## amorphous indium gallium zinc oxide with an atomic ratio of In:Ga:Zn = 2:2:1, O atom (bonded to 1 In, 1 Ga and 2 Zn; 3.45 Å from the defect) at interstitial H (charge -1; as a hydroxyl; nearest metals Zn at 2.3 Å, Ga at 2.4 Å, Ga at 2.4 Å, In at 2.8 Å and In at 2.9 Å)
LAK on r2SCAN geometries results
remark: such values missed their lab check; a learned potential made the glass; it may ionize in a larger cell; metals trap two of the electrons, and in HSE06 such forms are almost never as stable as charge +1
¹⁷O QCC (C_Q): 1.53 MHz

## amorphous In-Ga-Zn oxide (In:Ga:Zn = 4:2:3), O atom (bonded to 2 In and 1 Ga; 2.76 Å from the defect) at an O vacancy holding one H (charge -1; as H on metal; the missing O was bonded to 2 In and 1 Ga; nearest metals In at 1.9 Å, In at 2.1 Å, Ga at 2.9 Å, In at 3.1 Å and Ga at 3.2 Å)
r²SCAN results
remark: such values missed their lab check; a learned potential made the glass; it may ionize in a larger cell; metals trap two of the electrons, and in HSE06 such forms are almost never as stable as charge +1; includes a lasting rearrangement of the glass
¹⁷O QCC (C_Q): 4.57 MHz
asymmetry parameter of the nuclear quadrupole interaction: 0.28